Ti3AuC in Cmcm, substitutional Si on the C site, 1 out of 6 / MS-PBEl (remark: doubtful: it includes the strain energy of another functional's geometry) / substitution energy: 2.9 eV
Pd3AuBi2Sb6 in R-3, substitutional P on the Bi site, 1 out of 8 / HSE06 (remark: doubtful: it includes the strain energy of another functional's geometry) / substitution energy: 0.2 eV
CsSrN9 in C2/c, substitutional C on the N site (site 2 of 5), 1 out of 36 / PET-OMat-S (machine-learned potential) / substitution energy: 2.4 eV
Ti3O4 in I4/mmm, substitutional N on the O site (4-fold site), 1 out of 20 / N12 (remark: doubtful: it includes the strain energy of another functional's geometry) / substitution energy: 2.5 eV
InAl5N3As3 in Cm, substitutional Se on the As site (site 2 of 3), 1 out of 9 / r2SCAN / substitution energy: -0.4 eV
Ti2WRu6Al3 in P-3m1, substitutional Hf on the Ti site, 1 out of 6 / TPSS (remark: doubtful: it includes the strain energy of another functional's geometry) / substitution energy: 0.2 eV
zinc orthosilicate-V, substitutional Bi on the Si site, 1 out of 4 / BLYP (remark: doubtful: it includes the strain energy of another functional's geometry) / substitution energy: 6.4 eV
chalcopyrite magnesium silicon diphosphide, substitutional Ca on the Mg site, 1 out of 10 / r2SCAN / substitution energy: -0.3 eV
1T-TiSe2 in P-3m1, Sc substituting for Ti, 1 in 9 / PET-OMat-S (machine-learned potential) (remark: doubtful: it includes the strain energy of another functional's geometry) / substitution energy: -0.6 eV
Ge6Si5C in Pmm2, Al substituting for Si (site 2 of 5), 1 in 20 / SevenNet-l3i5 (machine-learned potential) / substitution energy: -0.4 eV
lutetium orthoaluminate (LuAlO3) in Imma, substitutional Ge on the Al site, 1 out of 8 / PET-OMat-S (machine-learned potential) / substitution energy: 5.0 eV
BaZn5 in Cmcm, substitutional Ga on the Zn site (site 2 of 3), 1 out of 20 / HSE06 (remark: doubtful: it includes the strain energy of another functional's geometry) / substitution energy: -0.3 eV
In7GaTe4Se4 in Pm, S substituting for Te (site 1 of 4), 1 in 8 / HSE06+D3(BJ) (remark: doubtful: it includes the strain energy of another functional's geometry) / substitution energy: -0.8 eV
ScRuGa5 in P4/mmm, substitutional Ta on the Sc site, 1 out of 4 / PBEsol / substitution energy: 1.9 eV
Ti3Ag3S8 in R-3m, Sn substituting for Ti, 1 in 6 / BEEF-vdW / substitution energy: 2.8 eV
V3Ni in Pm-3n, Cd substituting for Ni, 1 in 8 / AM05 (remark: doubtful: it includes the strain energy of another functional's geometry) / substitution energy: 2.2 eV
Zr6RhSn in Pm-3, Pt substituting for Rh, 1 in 4 / PBEsol / substitution energy: -1.1 eV
SrPdSn3 in I4mm, substitutional Ca on the Sr site, 1 out of 5 / r2SCAN / substitution energy: 0.5 eV
Ba2RuIrGa6 in Fm-3m, Pd substituting for Ru, 1 in 4 / PBEsol (remark: doubtful) / substitution energy: -0.2 eV
Bi2Si3O9 in P6_3/m, substitutional Mg on the Bi site, 1 out of 4 / PBEsol / substitution energy: -0.4 eV
CoPdNi2 in P-6m2, Cu substituting for Pd, 1 in 9 / PBEsol / substitution energy: -0.3 eV
Pd12Au3Bi in P4/mmm, substitutional Ag on the Pd site (site 3 of 5), 1 out of 24 / SCAN+rVV10 (remark: doubtful: it includes the strain energy of another functional's geometry) / substitution energy: -0.1 eV
δ-Al3Ni2 in P-3m1, substitutional Cu on the Al site (6-fold site), 1 out of 18 / AM05 (remark: doubtful: it includes the strain energy of another functional's geometry) / substitution energy: 1.5 eV
magnesium metavanadate (MgV2O6) in C2/c, substitutional In on the Mg site, 1 out of 4 / PBEsol / substitution energy: 3.3 eV
Hf4AlC2Se in P-6m2, substitutional Te on the Se site, 1 out of 4 / OFR2 (remark: doubtful: it includes the strain energy of another functional's geometry) / substitution energy: 1.9 eV
SrMgAu2Ge2 in C2/m, substitutional Cu on the Au site, 1 out of 8 / LDA (remark: doubtful: it includes the strain energy of another functional's geometry) / substitution energy: 0.7 eV
Hf3Zr4N7 in R3, substitutional C on the N site (site 2 of 3), 1 out of 14 / MACE-MPA-0 (machine-learned potential) / substitution energy: 1.2 eV
B6P5Sb in Cm, Ge substituting for P (site 4 of 5), 1 in 10 / PET-OMAD-S (machine-learned potential) / substitution energy: 1.7 eV
Pd5AgSi in P4/mmm, substitutional Ni on the Pd site (12-fold site), 1 out of 20 / r2SCAN / substitution energy: 0.9 eV
TmNi4Au in F-43m, substitutional Ag on the Au site, 1 out of 4 / PBEsol (remark: doubtful: the cells may be in different spin or electronic states, so their differences needn't come from the stated change) / substitution energy: 0.4 eV
Ti3IrO in I4/mcm, substitutional Sb on the Ir site, 1 out of 8 / HSE06 / substitution energy: 1.8 eV
InGa2AsSb2 in P3m1, substitutional Sn on the Sb site (next to 1 Ga and 3 In), 1 out of 8 / PBEsol / substitution energy: 0.4 eV